Computed values

1. a-SiO2 surface at a coverage of 4.1 Si-CH3 nm⁻², etch step (*O)3Si(CH3) + HF(g) + H2O(g) → (*O)2SiF(CH3) + *OH + H2O(g) (HF breaking the Si-O back bond, with H2O as the proton's relay), at the Si that starts bonded to O at 1.62, O at 1.64, O at 1.67 and C at 1.85 Å, whose 1.62 Å bond breaks, 1.45 nm² cell: HSE06-D3(BJ)//r²SCAN+rVV10 with a CCSD(T) cluster correction (remark: r2SCAN+rVV10 missed its lab check on barriers; a better way to the gas may need less; may include the release of crowding strain; one patch of a glass that a learned potential made; one site of one small amorphous model) overall barrier (largest rise from any state to a later one, desorption included) 1.13 eV
2. the reaction SiI3CH3* → SiI2CH3* + I* on Mo(110): harmonic transition-state theory on RPBE//rev-vdW-DF2 (remark: it probably has a faster way to split; no saddle, as the path falls straight to the products; a reactant or product has no intact minimum; further bonds break past the saddle) log10 of the backward rate constant in s⁻¹ (300 °C, per site at unit coverages) -1.7
3. amorphous InGaZnO4 of low density (5.24 g/cm³), O atom (neighbours Zn at 2.03 Å (which has 4 O), Zn at 2.05 Å (4 O), In at 2.16 Å (5 O), In at 2.26 Å (5 O); 2.39 Å from the defect) at interstitial H (charge 0; as H on metal; nearest metals Zn at 1.7 Å, Zn at 1.8 Å, In at 3.0 Å, Zn at 3.1 Å and Ga at 3.5 Å): r2SCAN meta-GGA (remark: a learned potential made the glass; the structure isn't a minimum in HSE06; this form is never the stable one in HSE06) net s spin on the atom (in its PAW sphere) 0.005 electrons, net p spin on the atom (in its PAW sphere) 0.120 electrons
4. SiH3SiH2 on Cl-precovered Rh(111) (4.0 Cl/nm²), 1.01 nm² cell: rev-vdW-DF2 (remark: a bond is so stretched that an adsorbate may be little more than its pieces; an adsorbed state may be short-lived) net Bader charge on the adsorbate 1.47 e, work function change on adsorption -0.20 eV, highest harmonic wavenumber of the adsorbate 2135 cm-1
5. clean α-MoO3(010), ligand transfer O* + TiF4 → O-TiF3* + F*, which hands F to a top Mo atom (originally bonded to 6 O), 1.29 nm² cell: transition-state theory on ωB97M-V//r²SCAN+rVV10 (remark: not checked against measurements; a lower path may exist; the slab may be too thin) log10 of the rate of crossing the barrier in s⁻¹ (from the gas at 1 Torr, per free site, 150 °C) -7.6, log10 of the rate of crossing the barrier in s⁻¹ (from the gas at 1 Torr, per free site, 250 °C) -5.9, log10 of the rate of crossing the barrier in s⁻¹ (from the gas at 1 Torr, per free site, 350 °C) -4.8, log10 of the rate constant of crossing the barrier in s⁻¹ (from the adsorbed state, 150 °C) -1.2, log10 of the rate constant of crossing the barrier in s⁻¹ (from the adsorbed state, 250 °C) 1.3, log10 of the rate constant of crossing the barrier in s⁻¹ (from the adsorbed state, 350 °C) 3.1
6. amorphous Ga-Zn-O with Ga:Zn = 1:5, O atom (bonded to 4 Zn; 3.01 Å from the defect) at an O vacancy holding one H (charge +1; as H on metal; the missing O was bonded to 2 Ga and 1 Zn; nearest metals Ga at 1.7 Å, Zn at 1.8 Å, Ga at 3.0 Å, Zn at 3.5 Å and Zn at 3.5 Å): r2SCAN meta-GGA (remark: such values missed their lab check; a learned potential made the glass; includes a lasting rearrangement of the glass) quadrupole coupling C_Q of ¹⁷O -1.63 MHz, field-gradient asymmetry η 0.04
7. water-solvated Sb(OH)2-OSb(OH)2, before any attack on the bond shown by the dash: B3LYP-D4/C-PCM Sb-O distance (bond to the leaving group) 2.007 Å
8. Nd-doped layered hexagonal GaN (16.7% of cation sites, layers held flat), stress-free, one quasi-random Ga40Nd8N48 cell: DFT-LDA (remark: not checked against measurements) energy relative to the wurtzite phase 382.1 meV per formula unit
9. interstitial H near the SiO2/Si0.75Ge0.25(110) interface, with the Si0.75Ge0.25 strained to Si, 0.1 Å into the Si0.75Ge0.25 from interface 2, bonded to 1 O at charge +1, bonded to 1 Si at charge -1: HSE06 hybrid DFT (remark: one site in one model; this method missed its lab check) isotropic Si-29 hyperfine coupling of the atom with the most spin (charge state 0) -266.2 MHz
10. Mo(CH3NCH2)(N(CH3)2) adsorbed on Si-terminated tetragonal MoSi2(112): rev-vdW-DF2 net Bader charge on the adsorbate -0.98 e, work function change on adsorption (one adsorbate per 1.24 nm²) -0.96 eV, highest harmonic wavenumber of the adsorbate 3048 cm-1
11. amorphous Si3N4 film surface with NH2 and NH site densities of 4.3 and 4.3 nm⁻², respectively, reaction [C4H11N]* + MoCl5 → [C4H11N]·MoCl5 at a full inhibitor layer of butylamine (bound by BuNH2 → C4H11N*; 1.7 per nm²), less one molecule per cell,, 1.16 nm² cell, gas at 10 Pa: transition-state theory on HSE06-D3(BJ)//r²SCAN+rVV10 (remark: not checked against measurements; its edge-sharing tetrahedra may be unusually reactive; its electronic state is in doubt; one patch of a glass that a learned potential made; the slab has a lower form; with estimated vibrations) log10 of the net rate per site in s⁻¹, ignoring competing reactions (250 °C) -10.7, log10 of the net rate per site in s⁻¹, ignoring competing reactions (400 °C) -6.6, log10 of the net rate per site in s⁻¹, ignoring competing reactions (550 °C) -5.7
12. clean Ge(001)-(2×1) surface, reaction NH3(g) → NH2* + H* (dissociative adsorption) at the two atoms of one dimer (bare Ge and bare Ge), 2.56 nm² cell: r²SCAN+rVV10 zero-point correction to the activation barrier (from the adsorbed state) -0.20 eV, zero-point correction to the transition-state energy (relative to the separated reactants) -0.08 eV, zero-point correction to the adsorption energy before reaction 0.12 eV, zero-point correction to the reaction energy (from the separated reactants to the product) -0.04 eV
13. rutile GeO2, gallium atom occupying a germanium lattice site (Ga_Ge), charge -1, no free-carrier scattering, 1e20 defects/cm³: HSE06 (partly with r²SCAN force constants) + T-matrix and Boltzmann transport (remark: the same calculation in r2SCAN missed its lab check on dopants that give free carriers; the defect's scattering is probably a little low) mean phonon-defect scattering rate (1.5 THz) 0.026 ns⁻¹, mean phonon-defect scattering rate (2 THz) 0.079 ns⁻¹, mean phonon-defect scattering rate (3 THz) 0.53 ns⁻¹, mean phonon-defect scattering rate (4 THz) 4.5 ns⁻¹, mean phonon-defect scattering rate (6 THz) 19 ns⁻¹, mean phonon-defect scattering rate (8 THz) 24 ns⁻¹
14. amorphous In-Zn oxide (In:Zn = 1:1), O atom (of a hydroxyl; neighbours Zn at 2.04 Å (which has 4 O), Zn at 2.05 Å (4 O), In at 2.24 Å (6 O); H at 0.970 Å; 0.97 Å from the defect) at interstitial H (charge +1; as a hydroxyl; nearest metals Zn at 2.5 Å, Zn at 2.5 Å, In at 2.8 Å, In at 2.9 Å and In at 3.1 Å): r²SCAN ΔSCF (remark: a learned potential made the glass; without the cell's charged background, about 0.2 eV higher per unit of positive charge) core-level O 1s binding-energy shift (relative to its element's mean in the defect-free film) 2.14 eV
15. a 5-atom Ni cluster on a free monolayer of MoS2, with one top S in 16 missing, lowest heaped or upright form: r²SCAN+rVV10 shortest Ni-Ni distance within the cluster 2.29 Å, shortest distance to a surface S atom 2.08 Å, net Bader charge on the cluster 0.95 e, net Hirshfeld spin moment on the cluster 2.3 μB, adhesion energy against the free cluster frozen in this shape (positive if bound) 8.97 eV
16. GaN [F-43m, cubic], In substituting for Ga at an intrinsic stacking fault (ISF) on (111), charge 0: HSE06 on r²SCAN geometries (remark: not checked against measurements) segregation energy (on the site nearest the fault plane, negative if bound) -0.001 eV, segregation energy (on the lowest site near the fault, negative if bound) -0.007 eV
17. gas-phase TS for protolytic formation of HfF3I from HfF4 and HI with release of HF, singlet path: ωB97X-D3(BJ) magnitude of the imaginary frequency 609 cm-1, total Hirshfeld charge on the first reactant's atoms -0.09 e
18. hydroxylated bixbyite In2O3(111), with 3.4 bridging OH per nm², reaction O-H* + MoO2Cl2 → O-MoO2Cl* + HCl (first ligand exchange), 1.78 nm² cell: r²SCAN+rVV10 zero-point correction to the transition-state energy (relative to the separated reactants) -0.08 eV, zero-point correction to the reaction energy (from the separated reactants to the separated products) -0.10 eV
19. CsHg [P-1], r2SCAN structure, axes a < b < c: LAK mean Fermi velocity 3.30 ×10⁵ m/s
20. bare tungsten(110), dichlorobis(cyclopentadienyl)hafnium adsorbed on a full inhibitor layer of acetic acid (bound by AcOH → C2H3O2* + ½ H2; 7.4 per nm²), less one molecule per cell,, 1.48 nm² cell, gas at 10 Pa: transition-state theory on rev-vdW-DF2//r²SCAN+rVV10 (remark: not checked against measurements; its electronic state is in doubt; with estimated vibrations) log10 of the equilibrium fractional coverage by the intact molecule, ignoring reactions (250 °C) -11.0
21. Al2O3 on Al0.25Ga0.75N(0001), O atom (bonded to 3 Al at 1.72 to 1.93 Å; 3.0 Å from the defect's centre; 5.4 Å into the amorphous Al2O3 from the interface at the Ga face (0001) of Al0.25Ga0.75N) at an O vacancy (charge +2; 4.8 Å into the amorphous Al2O3 from the interface at the Ga face (0001) of Al0.25Ga0.75N) in a stack: r²SCAN ΔSCF on HSE06 geometries (remark: atoms' shifts narrowly missed their lab check; one small model of the interface; the glass has partly ordered; includes a wider rearrangement of the stack) core-level O 1s binding-energy shift (relative to the same atom without the defect) 1.32 eV
22. 4-atom Bi nanocluster on the Si(100)-(2×1) surface whose dimer atoms are each terminated by one H, lowest form found, unreacted with the surface: DFT (PBEsol) (remark: the same calculation in r2SCAN+rVV10 missed its lab check; a cluster changed between flat and heaped in this method; the flat form isn't level) binding energy per atom against free atoms (positive if bound) 2.45 eV, energy to split into adsorbed clusters of 2 and 2 atoms 3.16 eV
23. amorphous In-Ga-Zn oxide (In:Ga:Zn = 1:1:2), Zn atom (bonded to 4 O; 2.90 Å from the defect) at an O vacancy holding one H (charge +1; as H on metal; the missing O was bonded to 1 In and 2 Zn; nearest metals Zn at 1.8 Å, In at 2.0 Å, Zn at 2.8 Å, Zn at 2.9 Å and Zn at 3.0 Å): LAK on r²SCAN geometries (remark: such values missed their lab check; a learned potential made the glass) quadrupole coupling C_Q of ⁶⁷Zn 28.2 MHz
24. TiSi2 [Fddd, orthorhombic], O at a vacancy trap on the Ti sublattice, O next to 2 Si: r2SCAN meta-GGA Bader charge of O -1.64 e, Bader volume of O 12.3 Å³
25. first transition state encountered when liquid water cleaves the Si-O bond of Si(OH)3-OSiH3 (a cluster representing SiO2), 1 further explicit water, in pure water, associative path; at this point: Si-O forms: B3LYP-D4/C-PCM Si-O distance (bond to the leaving group) 1.692 Å, magnitude of the imaginary frequency 105 cm-1, Si-O distance (forming bond) 1.954 Å, angle between the forming bond and the bond to the leaving group 81 degrees
26. (100)-oriented Si0.5Ge0.5 in the 2×1 dimer reconstruction with one chemisorbed H at every dimer atom, Cl atom (in Cl3Hf; bonded to Hf; one of 3 alike) of the adsorbed product of the step Si-H* + HfCl4 → Si-HfCl3* + HCl, coverage 0.82 per nm²: r²SCAN ΔSCF on r²SCAN+rVV10 geometries (remark: its lab check passed, but had no case like this; one random arrangement of the alloy; the product may have lower forms) core-level Cl 2p3/2 binding energy (from the vacuum level of the adsorbate-free surface, calibrated to one measured line) 204.32 eV
27. amorphous In-Ga-Zn oxide (In:Ga:Zn = 3:1:1), O atom (bonded to 1 In, 1 Ga and 2 Zn at 1.94 to 2.15 Å), defect-free, quenched sample 1: r2SCAN meta-GGA (remark: such values missed their lab check; a learned potential made the glass) quadrupole coupling C_Q of ¹⁷O -3.01 MHz, field-gradient asymmetry η 0.67
28. bare ruthenium(0001), pentakis(dimethylamido)tantalum adsorbed on a full inhibitor layer of bis(dimethylamino)dimethylsilane (bound by SiMe2(NMe2)2 → SiC6H17N2* + ½ H2; 1.9 per nm²), less one molecule per cell,, 1.57 nm² cell: rev-vdW-DF2//r²SCAN+rVV10 (remark: not checked against measurements) molecular adsorption energy (negative if bound) -1.04 eV
29. [Zn(C3H3O4)(H2O)5]⁺ in aqueous solution, octahedral, singlet, ligand bound by 1 carboxyl O, protonated at carboxyl O; ligand, in any protonation state: malonate: ωB97M-V/SMD//B3LYP-D4 with no outer waters intrinsic atomic orbital charge on Zn 1.56 e, intrinsic atomic orbital charge on the malonate ligand -0.75 e, mean intrinsic atomic orbital charge per water ligand 0.04 e, intrinsic atomic orbital charge on the most positive H 0.434 e
30. an isolated pair of neutral Ag and Hf atoms, lowest electronic state found, positive if the Hf end is positive: scalar-relativistic r²SCAN dipole moment (0.4 Å apart) -1.27 D, dipole moment (0.45 Å apart) 0.48 D, dipole moment (0.5 Å apart) 1.48 D, dipole moment (0.6 Å apart) 4.11 D, dipole moment (0.7 Å apart) -0.56 D, dipole moment (0.8 Å apart) 4.00 D
31. LiNi2Si [Fm-3m, cubic]: TASK (remark: not checked against measurements) ballistic conductance per area (across the (001) plane) 1.15 ×10¹⁵ S/m², ballistic conductance per area (across the (110) plane) 1.20 ×10¹⁵ S/m², ballistic conductance per area (across the (111) plane) 1.24 ×10¹⁵ S/m², ballistic conductance per area (mean over all planes) 1.20 ×10¹⁵ S/m²
32. gas-phase ion-pair formation e⁻ + [Al(NMe2)3]2 → Al(NMe2)3⁺ + Al(NMe2)3⁻ + e⁻: PBE0-D3(BJ)//ωB97X-D3(BJ) (remark: not checked against measurements) thermochemical threshold energy at 0 K 9.51 eV